Simulation summary

formula & method & remark & result & expt. \\
\hline
In$_{0.875}$Ga$_{0.125}$As$_{0.5625}$Sb$_{0.4375}$/Al$_{0.125}$Ga$_{0.875}$As$_{0.25}$Sb$_{0.75}$ interface, (001) orientation, at the in-plane lattice constant of GaSb & HSE06 + SOC & - & electron barrier from In$_{0.875}$Ga$_{0.125}$As$_{0.5625}$Sb$_{0.4375}$ into Al$_{0.125}$Ga$_{0.875}$As$_{0.25}$Sb$_{0.75}$ 0.449 eV; hole barrier from In$_{0.875}$Ga$_{0.125}$As$_{0.5625}$Sb$_{0.4375}$ into Al$_{0.125}$Ga$_{0.875}$As$_{0.25}$Sb$_{0.75}$ -0.0662 eV; calculated band gap of In$_{0.875}$Ga$_{0.125}$As$_{0.5625}$Sb$_{0.4375}$ 0.0982 eV; calculated band gap of Al$_{0.125}$Ga$_{0.875}$As$_{0.25}$Sb$_{0.75}$ 0.481 eV & - \\
SrHfO$_3$/SrSnO$_3$ interface, (001) orientation, at the in-plane lattice constant of SrSnO$_3$ & a dielectric-dependent hybrid + SOC & this method failed a lab check: barrier for electrons & electron barrier from SrHfO$_3$ into SrSnO$_3$ -2.26 eV & - \\
Zn0.5Cd0.5Se/Zn0.125Cd0.5Mg0.375S0.8125Se0.1875 on InP(001) & HSE06 + SOC & - & electron barrier from Zn$_{0.5}$Cd$_{0.5}$Se into Zn$_{0.125}$Cd$_{0.5}$Mg$_{0.375}$S$_{0.8125}$Se$_{0.1875}$ 0.263 eV; hole barrier from Zn$_{0.5}$Cd$_{0.5}$Se into Zn$_{0.125}$Cd$_{0.5}$Mg$_{0.375}$S$_{0.8125}$Se$_{0.1875}$ 0.631 eV; calculated band gap of Zn$_{0.5}$Cd$_{0.5}$Se 1.75 eV; calculated band gap of Zn$_{0.125}$Cd$_{0.5}$Mg$_{0.375}$S$_{0.8125}$Se$_{0.1875}$ 2.64 eV & - \\
Ge/Al$_{0.9375}$Ga$_{0.0625}$As$_{0.5}$P$_{0.375}$Sb$_{0.125}$ interface, (110) orientation, at the in-plane lattice constant of Ge & HSE06 + SOC & this method failed a lab check: barrier for electrons & electron barrier from Ge into Al$_{0.9375}$Ga$_{0.0625}$As$_{0.5}$P$_{0.375}$Sb$_{0.125}$ -0.0653 eV & - \\
GaSb/InAs$_{0.9375}$Sb$_{0.0625}$ interface, (110) orientation, at the in-plane lattice constant of GaSb & HSE06 + SOC & - & electron barrier from GaSb into InAs$_{0.9375}$Sb$_{0.0625}$ -0.909 eV; hole barrier from GaSb into InAs$_{0.9375}$Sb$_{0.0625}$ 0.525 eV; calculated band gap of GaSb 0.593 eV; calculated band gap of InAs$_{0.9375}$Sb$_{0.0625}$ 0.209 eV & - \\
GaN/In$_{0.1875}$Al$_{0.4375}$Ga$_{0.375}$N interface, (10$\bar{1}$0) orientation, at the in-plane lattice constant of GaN & HSE06 + SOC & - & electron barrier from GaN into In$_{0.1875}$Al$_{0.4375}$Ga$_{0.375}$N -0.0466 eV; calculated band gap of GaN 3.22 eV; calculated band gap of In$_{0.1875}$Al$_{0.4375}$Ga$_{0.375}$N 3.28 eV & - \\
Hg$_{0.1875}$Zn$_{0.75}$Cd$_{0.0625}$Te/In$_{0.3125}$Ga$_{0.6875}$Sb interface, (110) orientation, at the in-plane lattice constant of GaSb & HSE06 + SOC & this method failed a lab check: barrier for electrons & electron barrier from Hg$_{0.1875}$Zn$_{0.75}$Cd$_{0.0625}$Te into In$_{0.3125}$Ga$_{0.6875}$Sb -0.350 eV & - \\
GaSb/In$_{0.125}$Al$_{0.3125}$Ga$_{0.5625}$Sb interface, (001) orientation, at the in-plane lattice constant of InAs & HSE06 + SOC & - & electron barrier from GaSb into In$_{0.125}$Al$_{0.3125}$Ga$_{0.5625}$Sb 0.232 eV; hole barrier from GaSb into In$_{0.125}$Al$_{0.3125}$Ga$_{0.5625}$Sb 0.0868 eV; calculated band gap of GaSb 0.610 eV; calculated band gap of In$_{0.125}$Al$_{0.3125}$Ga$_{0.5625}$Sb 0.929 eV & - \\
β-In$_{0.5}$Ga$_{1.5}$O$_3$/β-Al$_{0.25}$In$_{0.25}$Ga$_{1.5}$O$_3$ interface, (010) orientation, at the in-plane lattice constant of β-Al$_{0.25}$In$_{0.25}$Ga$_{1.5}$O$_3$ & a dielectric-dependent hybrid + SOC & - & electron barrier from β-In$_{0.5}$Ga$_{1.5}$O$_3$ into β-Al$_{0.25}$In$_{0.25}$Ga$_{1.5}$O$_3$ 0.462 eV; calculated band gap of β-In$_{0.5}$Ga$_{1.5}$O$_3$ 4.46 eV; calculated band gap of β-Al$_{0.25}$In$_{0.25}$Ga$_{1.5}$O$_3$ 4.94 eV & - \\
Si0.25Ge0.75/Si0.53125Ge0.46875 on Ge(110) & HSE06 + SOC & - & electron barrier from Si$_{0.25}$Ge$_{0.75}$ into Si$_{0.53125}$Ge$_{0.46875}$ -0.126 eV; hole barrier from Si$_{0.25}$Ge$_{0.75}$ into Si$_{0.53125}$Ge$_{0.46875}$ 0.173 eV; calculated band gap of Si$_{0.25}$Ge$_{0.75}$ 0.836 eV; calculated band gap of Si$_{0.53125}$Ge$_{0.46875}$ 0.884 eV & - \\
ZnS$_{0.25}$Se$_{0.4375}$Te$_{0.3125}$/MgS interface, (001) orientation, at the in-plane lattice constant of ZnSe & HSE06 + SOC & - & electron barrier from ZnS$_{0.25}$Se$_{0.4375}$Te$_{0.3125}$ into MgS 0.502 eV; hole barrier from ZnS$_{0.25}$Se$_{0.4375}$Te$_{0.3125}$ into MgS 2.17 eV; calculated band gap of ZnS$_{0.25}$Se$_{0.4375}$Te$_{0.3125}$ 1.87 eV; calculated band gap of MgS 4.54 eV & - \\
Al$_{0.1875}$Ga$_{0.8125}$N/In$_{0.125}$Al$_{0.3125}$Ga$_{0.5625}$N interface, (10$\bar{1}$0) orientation, at the in-plane lattice constant of Al$_{0.1875}$Ga$_{0.8125}$N & HSE06 + SOC & - & electron barrier from Al$_{0.1875}$Ga$_{0.8125}$N into In$_{0.125}$Al$_{0.3125}$Ga$_{0.5625}$N -0.212 eV; calculated band gap of Al$_{0.1875}$Ga$_{0.8125}$N 3.62 eV; calculated band gap of In$_{0.125}$Al$_{0.3125}$Ga$_{0.5625}$N 3.29 eV & - \\
Ge/Si on Si0.1875Ge0.8125(001) & HSE06 + SOC & - & electron barrier from Ge into Si -0.740 eV; hole barrier from Ge into Si 0.619 eV; calculated band gap of Ge 0.710 eV; calculated band gap of Si 0.589 eV & the interface of Ge with Si: conduction band offset 0.16 eV (in size, average, amorphous or crystalline overlayers on (111), photoemission); the interface of Si with Ge: valence band offset 0.4 eV (Ge's edge is the higher, (111) face, thin Si overlayer on (111) Ge, probably not pseudomorphic, photoemission spectroscopy) \\
Cd$_{0.6875}$Mg$_{0.3125}$S/Hg$_{0.6875}$Zn$_{0.3125}$S interface, (001) orientation, at the in-plane lattice constant of MgS$_{0.4375}$Se$_{0.5625}$ & HSE06 + SOC & - & electron barrier from Cd$_{0.6875}$Mg$_{0.3125}$S into Hg$_{0.6875}$Zn$_{0.3125}$S -0.992 eV; hole barrier from Cd$_{0.6875}$Mg$_{0.3125}$S into Hg$_{0.6875}$Zn$_{0.3125}$S -0.698 eV; calculated band gap of Cd$_{0.6875}$Mg$_{0.3125}$S 2.70 eV; calculated band gap of Hg$_{0.6875}$Zn$_{0.3125}$S 1.01 eV & - \\
β-Al$_{1.25}$Ga$_{0.75}$O$_3$/β-Al$_{1.25}$In$_{0.25}$Ga$_{0.5}$O$_3$ interface, (010) orientation, at the in-plane lattice constant of β-Al$_{0.5}$Ga$_{1.5}$O$_3$ & a dielectric-dependent hybrid + SOC & - & electron barrier from β-Al$_{1.25}$Ga$_{0.75}$O$_3$ into β-Al$_{1.25}$In$_{0.25}$Ga$_{0.5}$O$_3$ -0.578 eV; calculated band gap of β-Al$_{1.25}$Ga$_{0.75}$O$_3$ 6.53 eV; calculated band gap of β-Al$_{1.25}$In$_{0.25}$Ga$_{0.5}$O$_3$ 6.02 eV & - \\
Al0.25Ga0.75Sb/Al0.6875Ga0.3125Sb on InAs(001) & HSE06 + SOC & - & electron barrier from Al$_{0.25}$Ga$_{0.75}$Sb into Al$_{0.6875}$Ga$_{0.3125}$Sb 0.206 eV; hole barrier from Al$_{0.25}$Ga$_{0.75}$Sb into Al$_{0.6875}$Ga$_{0.3125}$Sb 0.194 eV; calculated band gap of Al$_{0.25}$Ga$_{0.75}$Sb 0.898 eV; calculated band gap of Al$_{0.6875}$Ga$_{0.3125}$Sb 1.30 eV & - \\
InAs$_{0.5}$P$_{0.25}$Sb$_{0.25}$/Al$_{0.3125}$Ga$_{0.6875}$As$_{0.0625}$Sb$_{0.9375}$ interface, (110) orientation, at the in-plane lattice constant of InAs & HSE06 + SOC & - & electron barrier from InAs$_{0.5}$P$_{0.25}$Sb$_{0.25}$ into Al$_{0.3125}$Ga$_{0.6875}$As$_{0.0625}$Sb$_{0.9375}$ 0.970 eV; hole barrier from InAs$_{0.5}$P$_{0.25}$Sb$_{0.25}$ into Al$_{0.3125}$Ga$_{0.6875}$As$_{0.0625}$Sb$_{0.9375}$ -0.252 eV; calculated band gap of InAs$_{0.5}$P$_{0.25}$Sb$_{0.25}$ 0.261 eV; calculated band gap of Al$_{0.3125}$Ga$_{0.6875}$As$_{0.0625}$Sb$_{0.9375}$ 0.979 eV & - \\
SrHf$_{0.5}$Ge$_{0.5}$O$_3$/KNb$_{0.75}$Sb$_{0.25}$O$_3$ interface, (001) orientation, at the in-plane lattice constant of KNb$_{0.75}$Sb$_{0.25}$O$_3$ & a dielectric-dependent hybrid + SOC & this method failed a lab check: barrier for electrons & electron barrier from SrHf$_{0.5}$Ge$_{0.5}$O$_3$ into KNb$_{0.75}$Sb$_{0.25}$O$_3$ -3.70 eV & - \\
In$_{0.8125}$Al$_{0.125}$Ga$_{0.0625}$As$_{0.1875}$Sb$_{0.8125}$/In$_{0.625}$Al$_{0.1875}$Ga$_{0.1875}$Sb interface, (001) orientation, at the in-plane lattice constant of In$_{0.625}$Al$_{0.375}$Sb & HSE06 + SOC & - & electron barrier from In$_{0.8125}$Al$_{0.125}$Ga$_{0.0625}$As$_{0.1875}$Sb$_{0.8125}$ into In$_{0.625}$Al$_{0.1875}$Ga$_{0.1875}$Sb 0.238 eV; hole barrier from In$_{0.8125}$Al$_{0.125}$Ga$_{0.0625}$As$_{0.1875}$Sb$_{0.8125}$ into In$_{0.625}$Al$_{0.1875}$Ga$_{0.1875}$Sb -0.0240 eV; calculated band gap of In$_{0.8125}$Al$_{0.125}$Ga$_{0.0625}$As$_{0.1875}$Sb$_{0.8125}$ 0.202 eV; calculated band gap of In$_{0.625}$Al$_{0.1875}$Ga$_{0.1875}$Sb 0.416 eV & - \\
Zn$_{0.375}$Cd$_{0.625}$Se/Zn$_{0.5625}$Cd$_{0.3125}$Mg$_{0.125}$Se interface, (001) orientation, at the in-plane lattice constant of InP & HSE06 + SOC & - & electron barrier from Zn$_{0.375}$Cd$_{0.625}$Se into Zn$_{0.5625}$Cd$_{0.3125}$Mg$_{0.125}$Se 0.293 eV; hole barrier from Zn$_{0.375}$Cd$_{0.625}$Se into Zn$_{0.5625}$Cd$_{0.3125}$Mg$_{0.125}$Se 0.0846 eV; calculated band gap of Zn$_{0.375}$Cd$_{0.625}$Se 1.62 eV; calculated band gap of Zn$_{0.5625}$Cd$_{0.3125}$Mg$_{0.125}$Se 2.00 eV & - \\
CaSn$_{0.75}$Ti$_{0.25}$O$_3$/KNbO$_3$ interface, (001) orientation, at the in-plane lattice constant of CaSn$_{0.75}$Ti$_{0.25}$O$_3$ & a dielectric-dependent hybrid + SOC & this method failed a lab check: barrier for electrons & electron barrier from CaSn$_{0.75}$Ti$_{0.25}$O$_3$ into KNbO$_3$ -2.05 eV & - \\
Ge/Si0.03125Ge0.96875 on Si(001) & HSE06 + SOC & - & electron barrier from Ge into Si$_{0.03125}$Ge$_{0.96875}$ -0.0173 eV; hole barrier from Ge into Si$_{0.03125}$Ge$_{0.96875}$ 0.0449 eV; calculated band gap of Ge 0.455 eV; calculated band gap of Si$_{0.03125}$Ge$_{0.96875}$ 0.483 eV & - \\
LaLuO$_3$/La$_{0.5}$Bi$_{0.5}$Ga$_{0.25}$Lu$_{0.75}$O$_3$ interface, (001) orientation, at the in-plane lattice constant of BaZr$_{0.25}$Hf$_{0.75}$O$_3$ & a dielectric-dependent hybrid + SOC & this method failed a lab check: barrier for electrons & electron barrier from LaLuO$_3$ into La$_{0.5}$Bi$_{0.5}$Ga$_{0.25}$Lu$_{0.75}$O$_3$ -2.18 eV & - \\
In$_{0.1875}$Al$_{0.125}$Ga$_{0.6875}$As/Al$_{0.25}$Ga$_{0.75}$As$_{0.625}$P$_{0.375}$ interface, (001) orientation, at the in-plane lattice constant of GaAs & HSE06 + SOC & - & electron barrier from In$_{0.1875}$Al$_{0.125}$Ga$_{0.6875}$As into Al$_{0.25}$Ga$_{0.75}$As$_{0.625}$P$_{0.375}$ 0.353 eV; hole barrier from In$_{0.1875}$Al$_{0.125}$Ga$_{0.6875}$As into Al$_{0.25}$Ga$_{0.75}$As$_{0.625}$P$_{0.375}$ 0.265 eV; calculated band gap of In$_{0.1875}$Al$_{0.125}$Ga$_{0.6875}$As 1.23 eV; calculated band gap of Al$_{0.25}$Ga$_{0.75}$As$_{0.625}$P$_{0.375}$ 1.85 eV & - \\